DFT results

Ti in P6<sub>3</sub>/mmc, No. 194, B atoms randomly occupying interstitial sites, c = 3.1/100 per lattice site, no phonons, direction-averaged by r²SCAN + Kubo-Greenwood on PBEsol geometries (remark: not checked against measurements) => residual (zero-temperature) resistivity 83.7 μΩ·cm, residual resistivity per unit defect concentration 27 μΩ cm per % of sites
CuAl2 in I4/mcm, randomly placed interstitial O atoms, 2.9 per 100 lattice sites, atoms at rest, averaged over directions by r²SCAN + Kubo-Greenwood on PBEsol geometries (remark: not checked against measurements) => residual (zero-temperature) resistivity 22.2 μΩ·cm, residual resistivity per unit defect concentration 7.8 μΩ cm per % of sites
Ni<sub>2</sub>Si in Pnma, No. 62, random substitution of silicon by nickel, Si-site fraction 36%, overall site fraction 12.0/100, no phonons, direction-averaged by r²SCAN + Kubo-Greenwood on PBEsol geometries (remark: not checked against measurements; a cell changed shape, which a film might not allow) => residual (zero-temperature) resistivity 61.1 μΩ·cm, residual resistivity per unit defect concentration 5.1 μΩ cm per % of sites
Ru in P6<sub>3</sub>/mmc, No. 194, H atoms randomly occupying interstitial sites, c = 3.1/100 per lattice site, no phonons, direction-averaged by PBEsol + Kubo-Greenwood (remark: not checked against measurements; the extrapolation to zero broadening is over 20% unsure; may be somewhat high, as the method gives the perfect crystal a resistivity too) => residual (zero-temperature) resistivity 1.2 μΩ·cm, residual resistivity per unit defect concentration 0.38 μΩ cm per % of sites